Computed values

We ran r2SCAN meta-GGA on Ni5Ag3 in Fmmm, No. 69 (ε_[100] = -3.6%, uniaxial) and found that its lattice constant a is 5.137 Å, its lattice constant b is 7.537 Å, its lattice constant c is 10.70 Å, its density is 9.898 g/cm³, its mean distance to the nearest neighbour is 2.520 Å and its shortest distance from Ni to its first shell of neighbours is 2.470 Å.
We ran r²SCAN+rVV10 on NbW2MoS8 in P3m1, No. 156 (ε_[1-100] = -2.4%, uniaxial) and found that its lattice constant a is 3.160 Å, its lattice constant c is 24.84 Å, its density is 6.190 g/cm³, its mean distance to the nearest neighbour is 2.403 Å, its shortest distance from S to its first shell of neighbours is 2.391 Å and its longest distance from S to its first shell of neighbours is 2.447 Å.
We ran r2SCAN meta-GGA on GeSi3C3Sn in P3m1, No. 156 (ε_[0001] = -1%, uniaxial) and found that its lattice constant a is 3.386 Å, its lattice constant c is 22.54 Å, its density is 4.625 g/cm³, its mean distance to the nearest neighbour is 1.986 Å, its shortest distance from Sn to its first shell of neighbours is 2.113 Å and its longest distance from Sn to its first shell of neighbours is 2.203 Å.
We ran rVV10 on MnNb2S4Se2 in P3m1, No. 156 (FM spin arrangement) and found that its lattice constant a is 3.384 Å, its lattice constant c is 18.81 Å, its density is 4.692 g/cm³ and its mean distance to the nearest neighbour is 2.499 Å.
In experiments on CeCu2Si2 (I4/mmm), a = 4.103, c = 9.926 Å (ThCr2Si2 type, polycrystal, cast sample, <200 ppm Fe, X-ray Guinier powder). When CeCu2Si2 in I4/mmm, No. 139 is calculated with DFT (PBEsol), the lattice constant a is 4.033 Å, the lattice constant c is 9.709 Å, the density is 6.801 g/cm³ and the mean distance to the nearest neighbour is 2.506 Å.
We ran HSE06+D3 on C2N2 in Pbca, No. 61 (under 2 GPa pressure) and found that its lattice constant a is 5.768 Å, its lattice constant b is 6.805 Å, its lattice constant c is 5.921 Å, its density is 1.487 g/cm³, its mean distance to the nearest neighbour is 1.152 Å and its shortest distance from N to its first shell of neighbours is 1.152 Å.
When TaMn2S6 in C2/m (spins ferromagnetic) is calculated with r²SCAN+D3(BJ), the lattice constant a is 12.99 Å, the lattice constant b is 3.347 Å, the lattice constant c is 8.058 Å, the density is 4.826 g/cm³, the mean distance to the nearest neighbour is 2.344 Å and the β of the conventional cell is 108.3 °.
We ran r2SCAN meta-GGA on Ni3GeSe4 in Fmm2 and found that its lattice constant a is 7.624 Å, its lattice constant b is 7.639 Å, its lattice constant c is 10.83 Å, its density is 5.946 g/cm³ and its mean distance to the nearest neighbour is 2.320 Å.